First-principles data

With BEEF-vdW on rescaled rev-vdW-DF2 geometries, we obtain for diffusion of subsurface N toward the Co/Si-terminated CoSi(100) surface (1.3 N atoms/nm², from its most stable site 2.15 to 4.3 Å deep to that up to 2.15 Å deep) (remark: not checked against measurements; a lower route may have been missed) an overall activation barrier Ea (not ZPE-corrected) of 1.01 eV. With HSE06-D3(BJ)//r2SCAN+rVV10, we obtain for the etch step *Mg + *OH + HBr(g) → *Mg-Br + H2O(g) (HBr turning OH into H2O; once the site has reacted with 1 HBr) on bare MgO(100) (1.41 nm² cell) (remark: not checked against measurements; a barrierless path may exist; a higher saddle may lie on the way; includes a rearrangement after desorption) an effective barrier (largest energy rise from an earlier to a later state along the pathway, including desorption) of 1.06 eV. Calculations on the etch step (*O)3SiF + HF(g) + HF(g) → (*O)2SiF2 + *OH + HF(g) (HF breaking the Si-O back bond, with a second HF as the proton's relay) on α-cristobalite SiO2(101) with a surface NH2 density of 4.9 nm⁻² (1.63 nm² cell) with r2SCAN+rVV10 (remark: this method missed its lab check on barriers; a better way to the gas may need less; the surface is metastable, as it has a lower form) yield an effective barrier (largest energy rise from an earlier to a later state along the pathway, including desorption) of 1.56 eV. With r2SCAN+rVV10 on rescaled rev-vdW-DF2 geometries, we obtain for B diffusion into the Si/Ti-terminated Ti5Si3(0001) surface (2.1 B atoms/nm², from its most stable site on the surface to that up to 2.15 Å deep) (remark: not checked against measurements; the slab may have a lower magnetic state) an overall activation barrier Ea (not ZPE-corrected) of 0.26 eV.